Task: estimate the DFT (r2SCAN) result for Fe7Co3Al10 [#10].
Answer: incompressibility 147 GPa

Q: What does hybrid DFT (HSE06) give for Sc2Zr4O8Se2S [P63/mmc]?
A: The calculated smallest direct gap is 2.08 eV and the bandgap calculated with spin–orbit coupling (SOC) is 1.74 eV.

Task: estimate the DFT (r2SCAN) result for HfNb2O5 [#2].
Answer: V/N 14.0 Å³ per atom

Task: estimate the r2SCAN+rVV10 result for Y2Sc2ZrP3 [#20].
Answer: calculated energy gap 0.00 eV

Task: estimate the DFT (r2SCAN) result for Ba2HfReO6 [#225].
Answer: formation energy from the elements -2.98 eV per atom

Task: estimate the DFT (r2SCAN) result for In2MoO6 [P2/c].
Answer: V/N 12.3 Å³ per atom

Q: What does DFT (r2SCAN) give for ZnFe2GeN4 [#7]?
A: The largest atomic magnetic moment is 3.40 μ_B, the magnetisation μ_0M is 0.00 T and the energy gain of the FM state over the most stable alternative spin configuration is -505 meV per magnetic atom.

Task: estimate the r2SCAN+DMFT at 600 K result for BaYCu2O5 [P4/mmm] (double counting: following, bands: r2scan, kelvin: 600).
Answer: magnetic-ion PDOS normalized to the total DOS at the poorer DMFT gap edge (0 when the gap is absent or determined by a wide band) 0.00 %